Computed values

Crystal	Symmetry	System	Theory	Remark	Electron affinity [eV]
monoclinic Ba$_{2}$Nb$_{2}$O$_{7}$	C2/m	(110) face, 12.4 Å film	GGA-PBEsol	-	2.03
monoclinic Mo$_{2}$SeTe$_{3}$	C2/m	2D sheet, 1 layer	vdW-DF-C09	doubtful	3.76